First-principles data

Within HSE06, K2SnSi3As6 in C2/c, No. 15 is found to have a calculated Eg of 1.2 eV.
K2HgZn2SiTe6 in C2/c, No. 15 was studied in HSE06, where its calculated Eg equals 1.8 eV.
Within r2SCAN, Ru6Au7Ge2Si3 in P4/mmm, No. 123 is found to have a calculated Eg of 0.0 eV.
Pb2HfSe4 in Pbam, No. 55 was studied in HSE06, where its calculated Eg equals 1.5 eV.